compound	space group	system	functional	remark	highest zone-center phonon frequency [cm-1]
Ga2Zr	P6/mmm, hexagonal	+1.5% [0001]/[11-20] shear strain	MACE-MPA-0 (machine-learned potential)	without LO-TO splitting	292